{"formula": "KGeAs", "sg": "P6₃mc", "xc": "DFT-r2SCAN", "crystal density [g/cc]": 3.79, "formation energy ΔEcp relative to the most competing phases [meV/atom]": 34, "E_coh [eV/atom]": 2.93}
{"formula": "ordered Mg₀.₇₅Zn₀.₂₅Te", "sg": "P4̄3m", "xc": "DFT-r2SCAN", "crystal density [g/cc]": 4.16, "formation energy ΔEcp relative to the most competing phases [meV/atom]": 14, "E_coh [eV/atom]": 2.88}
{"formula": "Ba₂CaMgAl₂F₁₄", "sg": "C2/c", "xc": "r2SCAN+rVV10", "crystal density [g/cc]": 4.33, "formation energy ΔEcp relative to the most competing phases [meV/atom]": -11, "E_coh [eV/atom]": 5.54, "measured": "density = 4.26 g/cm³ (usovite, calculated from X-ray cell)"}
{"formula": "ScCo", "sg": "Pm-3m", "xc": "DFT-r2SCAN", "crystal density [g/cc]": 5.59, "formation energy ΔEcp relative to the most competing phases [meV/atom]": -79, "E_coh [eV/atom]": 4.66, "N(EF) [per eV per atom]": 0.29}